Simulation summary

| Formula | System | Method | Remark | Result |
|---|---|---|---|---|
| Si(110), with one H on each top Si atom | band of the Mo-Cl stretch of Cl bonded to Mo (mixed with the motion of the slab's own bonds; one mode per cell) at the reacting site after the step Si-H* + MoO2Cl2 → Si-MoO2Cl* + HCl, 1.3 nm² cell | r²SCAN+rVV10 | the product may have lower forms | harmonic wavenumber 447 cm-1; harmonic wavenumber with D in place of H 443 cm-1 |
| α-cristobalite SiO2(101) with 4.9 single silanols per nm² | band of the C-H stretch of CH bonded to two C and Hf (5 modes per cell) at the reacting site after the step O-Hf(C5H5)(NMe2)2* → O-HfH(C5H5)(NMe2)* + MeN=CH2 (earlier: HfCp(NMe2)3 binds at O-H and loses NMe2 as HNMe2), 1.6 nm² cell | r²SCAN+rVV10 | such values missed their lab check in r2SCAN+rVV10; the product may have lower forms | harmonic wavenumber (intensity-weighted mean) 3235 cm-1; anharmonic wavenumber (Morse estimate) 3112 cm-1; harmonic wavenumber with D in place of H 2402 cm-1 |